First-principles data

ωB97X-D3(BJ) run on gaseous SnF3Br⁻, doublet, anion of: bromotrifluorotin finished: highest Hirshfeld spin population on one F atom = 0.13, Hirshfeld spin population on the Br atom = 0.29
ωB97X-D3(BJ) run on gaseous WF5(NHMe)⁺, doublet, cation of: pentafluoro(methylamido)tungsten (remark: the ion is at best metastable) finished: highest Hirshfeld spin population on one F atom = 0.01, Hirshfeld spin population on the methylamido ligand = 0.94
ωB97X-D3(BJ) run on gaseous MoF5(NHMe)⁻, doublet, anion of: pentafluoro(methylamido)molybdenum finished: highest Hirshfeld spin population on one F atom = 0.06, Hirshfeld spin population on the methylamido ligand = 0.00
ωB97X-D3(BJ) run on gaseous WF5(OEt)⁺, doublet, cation of: ethoxopentafluorotungsten (remark: the ion is at best metastable) finished: highest Hirshfeld spin population on one F atom = 0.02, Hirshfeld spin population on the ethoxo ligand = 0.96
ωB97X-D3(BJ) run on gaseous RuF3Cl⁺, doublet, cation of: chlorotrifluororuthenium (remark: a ground state's spin is unsure) finished: highest Hirshfeld spin population on one F atom = 0.07, Hirshfeld spin population on the Cl atom = 0.20
ωB97X-D3(BJ) run on gaseous SF5Br⁻, doublet, anion of: bromopentafluorosulfur finished: highest Hirshfeld spin population on one F atom = 0.07, Hirshfeld spin population on the Br atom = 0.49
ωB97X-D3(BJ) run on gaseous NbF4Cl⁻, doublet, anion of: chlorotetrafluoroniobium finished: highest Hirshfeld spin population on one F atom = 0.05, Hirshfeld spin population on the Cl atom = 0.05
ωB97X-D3(BJ) run on gaseous CF3CHFCF3⁺, doublet, cation of: 1,1,1,2,3,3,3-heptafluoropropane finished: highest Hirshfeld spin population on one F atom = 0.13, lowest Hirshfeld spin population on one C atom that bears no H = 0.03, highest Hirshfeld spin population on one C atom that bears no H = 0.21, Hirshfeld spin population on the CH group = 0.34